Computed values

monoclinic ordered Li2Mg0.5Zn0.5Si0.5Ge0.5O4 (Pm); DFT (PBEsol); bulk modulus B 92 GPa
SiGe (P3m1), (11-20) surface, 7.9 Å film, hydrogen-capped; DFT (PBEsol); EA 3.43 eV
rhombohedral ordered K0.5Na0.5SbO3 (R3); DFT (PBE); lattice parameter a 5.439 Å; cell length c 17.86 Å
hexagonal MgTe (P63mc), (10-10) slab, 11.8 Å film; PET-OMat-S (machine-learned potential); specific surface energy 0.37 J m-2
MgZn3O4 (Amm2); MACE-MPA-0 (machine-learned potential); mean atomic volume 12.9 Å3/atom
hexagonal CaGa2P2 (P63/mmc), (11-20) slab, 7.7 Å film; DFT (PBEsol); ionization potential (IP) 3.70 eV
cubic ordered Sn0.125Si0.875 (P-43m); MACE-MPA-0 (machine-learned potential); bulk modulus B 81 GPa
monoclinic TiMo2IrO8 (P2/m); RPBE; DOS within ~0.4 eV of EF 0.612 states/eV per atom; highest spin moment of any atom 0.003 μB
orthorhombic Ag2CuSn (Pmn21); PET-MAD-S 1.6 (machine-learned potential); Voigt–Reuss–Hill shear modulus 22.72 GPa; aggregate Young's modulus Y (VRH) 62.91 GPa; Poisson's ratio from the Hill-averaged bulk and shear moduli 0.385; longitudinal wave velocity of the polycrystalline aggregate 3.557 km s⁻¹; vt (polycrystal) 1.540 km s⁻¹; ΘD (elastic) 200.5 K
orthorhombic TiCoNi2Si2 (Pmc21), (010) slab, 6.8 Å film; DFT-LDA; DOS within ~0.2 eV of EF 0.828 states/eV per atom
monoclinic CoPt2NiSi4 (Pm), neutral antisite cobalt on the platinum sublattice (next to 2 Co, 2 Pt and 6 Si), 32-atom cell; r2SCAN meta-GGA; DOS within ~0.4 eV of EF 0.258 states/eV per atom
ZrSnS4, sheet; HSE06 hybrid DFT; calculated energy gap 1.17 eV
orthorhombic ordered CaSn0.5Ge0.5 (Amm2); PBEsol+D3 (remark: doubtful: it includes the strain energy of another functional's geometry); formation enthalpy -0.70 eV/atom
monoclinic Na3In2CoO6 (C2/m), oxygen-site nitrogen (6-fold site), 5.56% N; DFT (PBEsol); lattice parameter a 5.439 Å; b-axis length 9.429 Å; cell length c 5.685 Å; mean dopant–nearest-neighbour distance 1.834 Å; atomic volume change ΔΩ/Ω0 0.475 %
ilmenite-type MnNiO3 (R-3), neutral Mn vacancy, 40-atom cell; DFT (PBEsol); mean outward relaxation of the nearest neighbours around the defect 0.139 Å; maximum displacement of a host atom from its unrelaxed position 0.234 Å
AlGa3Sb4 (P-43m); DFT-LDA; mixing energy relative to AlSb and GaSb in the F-43m structure 2.711 meV atom⁻¹
tetragonal ordered Mg0.75Zn0.25O (P4/mmm), (110) slab, 6.3 Å film; PBE+D3(BJ); EA 2.48 eV
monoclinic ordered Bi2Se1.5Te1.5 (Pm), neutral vacancy on the selenium sublattice (site 6 of 6), 40-atom cell, from the pure elements; MACE-MPA-0+D3(BJ) (machine-learned potential); ΔEf 1.46 eV
hexagonal LaRu3C2 (P6/mmm), neutral antisite ruthenium on the lanthanum sublattice, 36-atom cell; DFT (PBE); mean outward relaxation of the nearest neighbours around the defect -0.053 Å; maximum displacement of a host atom from its unrelaxed position 0.219 Å
cubic Ti2VPt (Fm-3m), platinum-site zinc, 1 in 8; DFT (PBE) (remark: doubtful: it includes the strain energy of another functional's geometry); substitution energy E_sub 2.04 eV
Y2ScInN4 (R-3m); PET-OMAD-S (machine-learned potential); Voigt–Reuss–Hill shear modulus 101.4 GPa; aggregate Young's modulus Y (VRH) 253.2 GPa; elastic modulus C11 323.7 GPa; elastic modulus C12 100.0 GPa; elastic modulus C13 87.89 GPa; elastic modulus C33 311.5 GPa
t-Se; r2SCAN+D3(BJ); cell length c 5.022 Å [expt.: a = 4.35, c = 4.96 Å (A8)]
trigonal ordered MoS1.5Te0.5 (P3m1), molybdenum-site rhenium (next to 6 S), 1 in 8; r2SCAN+D3(BJ); lattice parameter a 3.269 Å; cell length c 12.70 Å; doped-site bond distance d_avg, averaged over the 6 nearest neighbours 2.394 Å; atomic volume change ΔΩ/Ω0 0.473 %
monoclinic ordered Hf1.5Zr2.5CN3 (Pm); r2SCAN meta-GGA; average distance from Hf to its 6 nearest neighbors 2.282 Å; average distance from Zr to its 6 nearest neighbors 2.306 Å
trigonal NbSi2C3 (P3m1), carbon-site nitrogen (next to 1 Nb and 3 Si), 1 in 12; DFT (PBEsol); DOS within ~0.4 eV of EF 0.366 states/eV per atom
Ti4CN3 (P-3m1), neutral C vacancy, 32-atom cell, from the pure elements; DFT (PBEsol); ΔEf 1.86 eV
Nb2SC MAX phase, neutral vacancy on the niobium sublattice, 32-atom cell, from the pure elements; TPSS (remark: doubtful: it includes the strain energy of another functional's geometry); ΔEf 1.54 eV
triclinic Ga5AlP3As3 (P1), neutral vacancy on the phosphorus sublattice (site 2 of 3), 36-atom cell; DFT (PBEsol); mean outward relaxation of the nearest neighbours around the defect -0.176 Å; maximum displacement of a host atom from its unrelaxed position 0.778 Å
HfZrO4 (C2/m), Sb substituting for Zr, 25% Sb; HSE06@PBE; calculated largest energy gap near the Fermi level 3.076 eV; calculated HOMO-LUMO gap 0.879 eV; M_tot per cell 0.982 μB; highest spin moment of any atom 0.223 μB
orthorhombic GaAl2PAs2 (Imm2), (010) slab, 6.0 Å film; PBE+SOC; ionization potential (IP) 5.35 eV
orthorhombic Ta2NbSi6 (C222), (001) slab, 19.7 Å film; DFT (PBEsol); specific surface energy 2.66 J m-2
monoclinic CoCu3 (C2/c), (001) slab, 7.0 Å film; r2SCAN meta-GGA (remark: doubtful: it includes the strain energy of another functional's geometry); specific surface energy 1.89 J m-2